Q: What does r²SCAN give for Dy-doped m-ZrO2 (P21/c), 18.8 cat% Dy, with 4.69% compensating O vacancies (stress-free, Zr26Dy6O61 SQS supercell, one configuration) (remark: not checked against measurements)?
A: The shortest edge of the pseudocubic cell is 5.224 Å, the middle edge of the pseudocubic cell is 5.250 Å and the longest edge of the pseudocubic cell is 5.366 Å.

Task: estimate the PBEsol result for dysprosium-doped Hf0.5Zr0.5O2, antipolar orthorhombic phase (Pbca), 12.5% of cation sites doped, 3.12% of oxygen sites vacant as compensation (stress-free, Hf14Zr14Dy4O62 SQS supercell, one configuration) (remark: not checked against measurements).
Answer: shortest edge of the pseudocubic cell 5.058 Å, middle edge of the pseudocubic cell 5.120 Å and longest edge of the pseudocubic cell 5.253 Å

Task: estimate the PBEsol result for tetragonal (P42/nmc) Hf0.5Zr0.5O2 with Si on 6.25% of the cation sites (clamped to the polar phase's (111) plane at -2% biaxial strain, in its own lowest orientation, one quasi-random Hf15Zr15Si2O64 cell) (remark: not checked against measurements; the tetragonal cell is distorted, and is tetragonal only on average).
Answer: shortest edge of the pseudocubic cell 5.045 Å, middle edge of the pseudocubic cell 5.084 Å and longest edge of the pseudocubic cell 5.208 Å

Task: estimate the LDA result for monoclinic (P21/c) Hf0.5Zr0.5O2 with Sc on 12.5% of the cation sites and compensating vacancies on 3.12% of the O sites (clamped to the polar phase's (001) plane at 0% biaxial strain, in its own lowest orientation, one quasi-random Hf14Zr14Sc4O62 cell) (remark: not checked against measurements).
Answer: shortest edge of the pseudocubic cell 5.006 Å, middle edge of the pseudocubic cell 5.142 Å and longest edge of the pseudocubic cell 5.244 Å